DFT results

Q: What does LDA give for TiO2 (anatase, 8 f.u.) with 2 of the Ti sites occupied by Bi and 1 of the O sites vacant (lowest-energy config. found, stress = 0, SG P-1, ideal anatase axes, a ≤ b) (remark: not checked against measurements; the anatase cell is probably only metastable)?
A: The lattice constant a is 3.709 Å, the lattice constant b is 3.821 Å, the lattice constant c is 10.369 Å, the volume per formula unit is 36.62 Å³ and the largest deviation of a cell angle from 90° is 4.5 degrees.

Task: estimate the r2SCAN result for Hf4CuP (#124).
Answer: lattice constant a 6.439 Å and lattice constant c 5.227 Å